[r2SCAN] a-GaZnO (Ga:Zn = 1:1), O atom (bonded to 1 Ga and 2 Zn; 2.91 Å from the defect) at an O vacancy holding one H (charge +1; as H on metal; the missing O was bonded to 1 Ga and 3 Zn; nearest metals Ga at 1.9 Å, Zn at 2.1 Å, Zn at 2.7 Å, Ga at 2.8 Å and Zn at 3.1 Å) (remark: not checked against measurements; a learned potential made the glass; without the cell's charged background, about 0.2 eV higher per unit of positive charge; with the core hole its sign may differ): initial-state O 1s core-level binding energy shift relative to the O average in the defect-free film = -0.55 eV, initial-state ΔBE(O 1s) vs. the same atom without the defect = 0.12 eV
[collision theory for hard spheres 5 Å across] the gas-phase oxidative addition Rh(acac) + Cl2 → Rh(acac)Cl2, acac: acetylacetonate (remark: not checked against measurements; no saddle was found, and the real rate may be far lower; may be far slower at low pressure): log10 of an upper bound on the high-pressure-limit rate coefficient in cm³ molecule⁻¹ s⁻¹ at 100 °C = -9.5, log10 of an upper bound on the high-pressure-limit rate coefficient in cm³ molecule⁻¹ s⁻¹ at 200 °C = -9.5, log10 of an upper bound on the high-pressure-limit rate coefficient in cm³ molecule⁻¹ s⁻¹ at 300 °C = -9.4, log10 of an upper bound on the high-pressure-limit rate coefficient in cm³ molecule⁻¹ s⁻¹ at 400 °C = -9.4
[PBE0-D3(BJ)//ωB97X-D3(BJ)] gaseous Pt(C2Me2)(CO)2, name: (2-butyne)dicarbonylplatinum (remark: not checked against measurements; more diffuse functions might bind the anion more; the ion is at best metastable): EA_adiab = 0.17 eV, first VDE of the corresponding monoanion = 0.23 eV
[transition-state theory on RPBE with r2SCAN+rVV10's prefactor] single Mn adatom on the Ag(110) surface (remark: the same calculation in r2SCAN+rVV10 missed its lab check on barriers): Γ_hop per path in the easiest direction at 25 °C = 4.1e+09 s⁻¹, Γ_hop per path in the easiest direction at 100 °C = 1.4e+10 s⁻¹, Γ_hop per path in the easiest direction at 250 °C = 5.7e+10 s⁻¹
[HSE06 on r2SCAN geometries] amorphous phase of In-Ga-Zn-O with 2:1:3 cation stoichiometry, O atom (bonded to 2 In and 2 Zn; 2.78 Å from the defect) at an O vacancy holding two H (charge 0; as two H on metals; the missing O was bonded to 4 In; nearest metals In at 2.2 Å, In at 2.3 Å, In at 2.4 Å, In at 2.8 Å and Zn at 3.0 Å) (remark: such values missed their lab check; a learned potential made the glass): ¹⁷O quadrupolar coupling constant C_Q = -2.91 MHz
[HSE06] oxygen vacancy near the a-Al₂O₃/a-SiO₂ interface, 6.1 Å into the amorphous SiO2 from interface 1, total charge 0, reaction: among the atoms of Si-Si + H2O, a step that breaks O-H and forms Si-H (remark: one path at one site in one model; may include a change elsewhere in the stack; the start is hardly a minimum; not checked against measurements): initial-state energy relative to the isolated neutral site and gas-phase H₂O = -0.34 eV
[LDA on r2SCAN+rVV10 geometries] metal-ferroelectric-metal stack of (001)-oriented P4mm PbTiO₃ and Al(001) electrodes at zero bias, 16 cation planes thick, ending in TiO2 below and PbO above, fcc Al strained to fit the film, abrupt single-domain model, polarized toward the top interface (remark: the same calculation in HSE06 missed its lab check; carriers spilled into the film in r2SCAN+rVV10, so barriers and fields reflect a pinned band edge, not the interface): electron injection barrier at the electrode from which the polarization points away = -0.17 eV, Φ_n (P pointing toward the interface) = 0.20 eV, depth of the valence-band maximum below the electrode Fermi level (P away from the interface) = 1.83 eV, hole injection barrier at the electrode to which the polarization points = 1.46 eV
[r2SCAN] a-GaZnO (Ga:Zn = 2:1), Ga atom (bonded to 4 O; 2.62 Å from the defect) at interstitial H (charge +1; as a hydroxyl; nearest metals Ga at 2.4 Å, Zn at 2.4 Å, Ga at 2.6 Å, Ga at 3.1 Å and Ga at 3.3 Å) (remark: not checked against measurements; a learned potential made the glass; without the cell's charged background, about 0.2 eV higher per unit of positive charge; with the core hole its sign may differ): initial-state Ga 1s core-level binding energy shift relative to the Ga average in the defect-free film = 0.06 eV, initial-state ΔBE(Ga 1s) vs. the same atom without the defect = 0.15 eV
[rev-vdW-DF2] 4H-SiC(0001), with one OH on each top Si atom, band of the Si-O stretch of OH bonded to Si (the lower in wavenumber of 2 such; 8 modes per cell) at the reacting site before the step O-H* + MoO2Cl2 → O-MoO2Cl* + HCl, 1.0 nm² cell (remark: an idealized termination): mean length of the bonds involved in the stretch = 1.670 Å
[PBEsol on HSE06 geometries] theta-aluminium oxide, Al vacancy defect paired with a H interstitial defect, charge -1, spin 1/2, on the Al site with 4 O at a mean 1.77 Å, about Cs symmetry, nucleus: Al with 4 O at 1.75 to 1.80 Å, 4.32 Å from the atom with the most spin, mean of 2 alike (remark: the isotropic part lacks core polarization): a_iso(²⁷Al) = 0.68 MHz, b(²⁷Al) = (A_∥ − A_iso)/2 = 0.34 MHz
[r2SCAN] AuSn [P6₃/mmc], (0001) facet, NiAs-type structure, 16.8 Å slab, relaxed in the 1×1 cell, cut between atomic planes 1.40 Å apart, with Sn outermost on one side and Au on the other, on the side cut with Sn outermost, for the outermost Sn atom (remark: the clean faces are a reconstruction, which may need heat to form): outward displacement from the ideal bulk position = -0.08 Å, in-plane displacement from the bulk position = 0.00 Å, q_Bader = 0.60 e, closest Sn-Au contact = 2.804 Å
[RPBE on r2SCAN geometries] zirconium boride [P6/mmm], Reᵢ diffusion (remark: not checked against measurements): migration energy in the (001) plane = 2.76 eV, migration barrier in all three dimensions = 2.95 eV, energy cost of the true interstitial over the most stable form, where it replaces a host atom on its site = 1.39 eV, E_m for the direct interstitial mechanism, solute never residing on a host site = 1.56 eV